DFT results

1. Ga3B2P5 in Imm2: HISS calculated band gap 1.47 eV